First-principles data

Within r²SCAN+rVV10, isolated Ti_ad on Al(111) (biaxial tension, ε = 3%) is found to have an energy change on exchange with a surface atom of -1.967 eV.